Computed values

formula & system & theory & remark & result \\
\hline
diffusion of the pair of substitutional Al and a vacancy on Ti sites along the Σ5 (001) twist grain boundary in rock-salt TiN & - & r²SCAN & not checked against measurements & activation energy for migration along [310] 2.17 eV; activation energy for migration along [-130] 2.17 eV; minimum migration barrier over directions, relative to the bulk value -1.64 eV; migration barrier in the easiest direction minus the bulk's, plus the segregation energy -2.82 eV \\
third saddle point on the path by which H$_{3}$PO$_{4}$ cleaves the Si–N bond of the silicon nitride model compound SiF$_{3}$-N(SiH$_{3}$)$_{2}$ in water & no further explicit waters, etchant at 1 mol/L, associative path; at this point: Si-N breaks & B3LYP-D4/C-PCM & - & Si(central)–N(leaving) bond length 2.547 Å; magnitude of the imaginary wavenumber 110 cm-1 \\
NF$_{3}$ on an otherwise clean Ni(111) surface & coverage 1.20 × 10¹⁴ cm⁻², molecular state & r²SCAN+rVV10 & at best metastable, as a reacted form is lower in r2SCAN+rVV10 & deformation energy of the substrate 0.10 eV; distortion energy of the adsorbate, E$_{dist}$,ads 0.01 eV; interaction energy (E$_{int}$) of the distorted fragments, adsorbate and surface -0.54 eV; nonlocal correlation contribution to the adsorption energy (dispersion) -0.25 eV; ΔE$_{ZPE}$ on adsorption 0.00 eV; top harmonic vibrational wavenumber of the adsorbate 794 cm-1 \\
hydroxylated monoclinic ZrO2(-111), with 4.5 bridging OH per nm² & reaction O-AlEt2* + H2O → O-AlEt(OH)* + C2H6 (co-reactant's ligand exchange; following O-H* + AlEt3 → O-AlEt2* + C2H6; the grafted Al is bonded to two O of the surface), 1.33 nm² cell & RPBE//r²SCAN+rVV10 & r2SCAN+rVV10 missed its lab check on barriers; a higher saddle may lie on the way; a lower path may exist; other bonds change too; the barrier may be largely the molecule's release from another site & transition-state energy relative to the adsorbed products 2.78 eV \\